Computed values

| Crystal | Space group | Theory | K0 [GPa] | measured |
|---|---|---|---|---|
| Ca2OsH6 | Fm-3m, no. 225 | PBEsol | 63 | - |
| Cr | Im-3m | r2SCAN | 285 | bulk modulus 160.1 GPa (293 K) |